CaFe2O4-type strontium indium oxide (001) surface / r2SCAN+rVV10 / surface energy per unit area 1.42 J m-2
LiGe₂N₃ (space group Cmc2₁) / r2SCAN / BTE-calculated LTC along the a axis at 300 K using r2SCAN 42.07 W/m-K / phonon thermal conductivity along b at 300 K from r²SCAN Boltzmann transport calculations 53.59 W/m-K / κ_L,c(300 K) from DFT (r2SCAN) + phonon BTE 61.84 W/m-K / phonon MFP at 50% of cumulative κ_L at 300 K from the Boltzmann transport equation with r2SCAN 209.2 nm / average lattice thermal conductivity κ_L at 300 K without isotope scattering (Boltzmann transport equation, r2SCAN) 58.52 W/m-K / four-phonon (4ph) share of scattering among the phonons responsible for heat transport at 300 K from the Peierls–Boltzmann equation in r2SCAN 3.0 %